We ran r2SCAN on a neutral missing Si atom in monoclinic FeNiSi₂ [#4] and found that its E_f(VX) for the most electronegative element X is 1.80 eV and its change in net spin moment caused by a single vacancy is 1.61 Bohr magnetons.